Simulation summary

Formula; Space group; Theory; Heat of formation [eV/atom]
TiW2B4; #71; r2SCAN; -0.69